First-principles data

With HSE06 ΔSCF on r²SCAN geometries, we obtain for an In atom (with a share of the trapped electrons; neighbours O at 2.18, 2.25, 2.25, 2.37 and 2.42 Å; nearest metal Ga at 2.65 Å; 5.7 Å from the defect) at interstitial H (charge -1; as a hydroxyl; nearest metals Ga at 2.3 Å, Ga at 2.4 Å, In at 2.7 Å, In at 2.8 Å and In at 3.0 Å) in amorphous In-Ga-Zn-O (In:Ga:Zn = 2:3:1) (remark: not checked against measurements; a learned potential made the glass; metals trap two of the electrons, and in HSE06 such forms are almost never as stable as charge +1; includes a lasting rearrangement of the glass; without the cell's charged background, about 0.2 eV higher per unit of positive charge) an In 3d core-level shift (CLS) from the mean In binding energy in the pristine film of -0.07 eV.

With HSE06 ΔSCF on r²SCAN geometries, we obtain for an In atom (with a share of the trapped electrons; neighbours O at 2.06, 2.15 and 2.33 Å; nearest metal Zn at 2.61 Å; 5.18 Å from the defect) at interstitial H (charge -1; as a hydroxyl; nearest metals Zn at 2.3 Å, Zn at 2.3 Å, Zn at 2.5 Å, Zn at 2.5 Å and In at 2.6 Å) in a-InZnO (In:Zn = 1:5) (remark: not checked against measurements; a learned potential made the glass; it may ionize in a larger cell; metals trap two of the electrons, and in HSE06 such forms are almost never as stable as charge +1; without the cell's charged background, about 0.2 eV higher per unit of positive charge) an In 3d core-level shift (CLS) from the mean In binding energy in the pristine film of -0.68 eV.

With r²SCAN ΔSCF, we obtain for an In atom (with a share of the trapped electrons; neighbours O at 2.07, 2.11 and 2.19 Å; nearest metal In at 2.75 Å; 4.09 Å from the defect) at interstitial H (charge -1; as a hydroxyl; nearest metals Zn at 2.5 Å, In at 2.6 Å, Zn at 2.9 Å, In at 2.9 Å and Zn at 3.4 Å) in amorphous In-Ga-Zn-O (In:Ga:Zn = 1:1:4) (remark: not checked against measurements; a learned potential made the glass; metals trap two of the electrons, and in HSE06 such forms are almost never as stable as charge +1; includes a lasting rearrangement of the glass; without the cell's charged background, about 0.2 eV higher per unit of positive charge) an In 3d core-level shift (CLS) from the mean In binding energy in the pristine film of -0.09 eV.

With r²SCAN ΔSCF, we obtain for an In atom (with a share of the trapped electrons; neighbours O at 2.15, 2.15, 2.21, 2.26 and 2.29 Å; nearest metal Ga at 3.02 Å; 2.08 Å from the defect) at an O vacancy (charge 0; the missing O was bonded to 4 In; nearest metals In at 1.8 Å, In at 2.1 Å, In at 2.4 Å, In at 2.6 Å and In at 3.8 Å) in amorphous In-Ga-Zn-O (In:Ga:Zn = 3:1:1) (remark: not checked against measurements; a learned potential made the glass) an In 3d core-level shift (CLS) from the mean In binding energy in the pristine film of -0.08 eV.

Calculations on an In atom (neighbours O at 1.99, 2.01, 2.08 and 2.13 Å; nearest metal Ga at 3.14 Å; 2.59 Å from the defect) at interstitial H (charge +1; as a hydroxyl; nearest metals Ga at 2.5 Å, In at 2.6 Å, In at 2.9 Å, In at 3.0 Å and In at 3.1 Å) in a-InGaO (In:Ga = 3:1) with r²SCAN ΔSCF (remark: not checked against measurements; a learned potential made the glass; without the cell's charged background, about 0.2 eV higher per unit of positive charge) yield an In 3d core-level shift (CLS) from the mean In binding energy in the pristine film of 0.75 eV.

With r²SCAN ΔSCF, we obtain for an In atom (neighbours O at 2.09, 2.10, 2.12, 2.17 and 2.25 Å; nearest metal Ga at 3.03 Å; 2.55 Å from the defect) at an O vacancy (charge +2; the missing O was bonded to 3 In; nearest metals In at 2.3 Å, In at 2.6 Å, Ga at 2.9 Å, In at 3.3 Å and Ga at 3.4 Å) in a-InGaO (In:Ga = 2:1) (remark: not checked against measurements; a learned potential made the glass; without the cell's charged background, about 0.2 eV higher per unit of positive charge) an In 3d core-level shift (CLS) from the mean In binding energy in the pristine film of 0.23 eV.

Calculations on an In atom (with a share of the trapped electrons; neighbours O at 2.06, 2.13, 2.19 and 2.29 Å; nearest metal In at 2.93 Å; 2.93 Å from the defect) at interstitial H (charge -1; as a hydroxyl; nearest metals In at 2.4 Å, In at 2.6 Å, In at 2.6 Å, In at 2.9 Å and In at 2.9 Å) in amorphous In2O3 with HSE06 ΔSCF on r²SCAN geometries (remark: not checked against measurements; a learned potential made the glass; it may ionize in a larger cell; metals trap two of the electrons, and in HSE06 such forms are almost never as stable as charge +1; includes a lasting rearrangement of the glass; without the cell's charged background, about 0.2 eV higher per unit of positive charge) yield an In 3d core-level shift (CLS) from the mean In binding energy in the pristine film of -0.31 eV.

Calculations on an In atom (with a share of the trapped electrons; neighbours O at 2.09, 2.22, 2.28 and 2.32 Å; nearest metal In at 2.69 Å; 5.01 Å from the defect) at interstitial H (charge -1; as a hydroxyl; nearest metals Ga at 2.4 Å, Ga at 2.6 Å, In at 2.7 Å, Ga at 2.9 Å and In at 2.9 Å) in a-InGaO (In:Ga = 1:2) with LAK ΔSCF on r²SCAN geometries (remark: not checked against measurements; a learned potential made the glass; metals trap two of the electrons, and in HSE06 such forms are almost never as stable as charge +1; includes a lasting rearrangement of the glass; without the cell's charged background, about 0.2 eV higher per unit of positive charge) yield an In 3d core-level shift (CLS) from the mean In binding energy in the pristine film of -0.33 eV.

Calculations on an In atom (neighbours O at 2.05, 2.08, 2.12, 2.19 and 2.26 Å; nearest metal Zn at 3.04 Å; 2.79 Å from the defect) at an O vacancy (charge +2; the missing O was bonded to 2 In and 1 Ga; nearest metals In at 2.3 Å, Ga at 2.7 Å, In at 2.8 Å, Ga at 3.1 Å and Ga at 3.3 Å) in amorphous In-Ga-Zn-O (In:Ga:Zn = 1:4:1) with HSE06 ΔSCF on r²SCAN geometries (remark: not checked against measurements; a learned potential made the glass; without the cell's charged background, about 0.2 eV higher per unit of positive charge) yield an In 3d core-level shift (CLS) from the mean In binding energy in the pristine film of -0.08 eV.

With HSE06 ΔSCF on r²SCAN geometries, we obtain for an In atom (neighbours O at 2.13, 2.15, 2.19 and 2.20 Å; H at 1.74 Å; nearest metal Zn at 3.15 Å; 1.74 Å from the defect) at an O vacancy holding two H (charge 0; as two H on metals; the missing O was bonded to 1 In and 2 Zn; nearest metals Zn at 2.0 Å, In at 2.1 Å, Zn at 2.3 Å, In at 3.4 Å and In at 3.4 Å) in a-InZnO (In:Zn = 2:1) (remark: not checked against measurements; a learned potential made the glass) an In 3d core-level shift (CLS) from the mean In binding energy in the pristine film of 0.02 eV.